First-principles data

We ran MACE-MPA-0 (machine-learned potential) on Au6Cu5 (Immm) and found that its Hill-averaged shear modulus GH is 27.10 GPa, its polycrystalline Young's modulus (Hill) is 75.52 GPa, its ν (Hill average) is 0.393, its longitudinal acoustic velocity (polycrystalline average) is 3.292 km s⁻¹, its shear sound speed (polycrystalline) is 1.380 km s⁻¹ and its ΘD (elastic) is 184.8 K.
When InGa4As4Sb (Imm2) is calculated with PET-OMAD-S (machine-learned potential), the Hill-averaged shear modulus GH is 31.19 GPa, the polycrystalline Young's modulus (Hill) is 79.23 GPa, the ν (Hill average) is 0.270, the HV (empirical estimate) is 4.710 GPa, the longitudinal acoustic velocity (polycrystalline average) is 4.268 km s⁻¹ and the shear sound speed (polycrystalline) is 2.396 km s⁻¹.
We ran PET-OMAD-S (machine-learned potential) on La4As2TeS (Imma) and found that its Hill-averaged shear modulus GH is 24.18 GPa, its polycrystalline Young's modulus (Hill) is 65.08 GPa, its ν (Hill average) is 0.346, its longitudinal acoustic velocity (polycrystalline average) is 4.054 km s⁻¹, its shear sound speed (polycrystalline) is 1.968 km s⁻¹ and its ΘD (elastic) is 214.9 K.
When Pd3In (Pm-3m) is calculated with PET-OMAD-S (machine-learned potential), the Hill-averaged shear modulus GH is 42.73 GPa, the polycrystalline Young's modulus (Hill) is 117.5 GPa, the elastic stiffness constant C11 is 183.4 GPa, the elastic stiffness constant C12 is 143.3 GPa, the elastic stiffness constant C44 is 70.48 GPa and the ν (Hill average) is 0.375.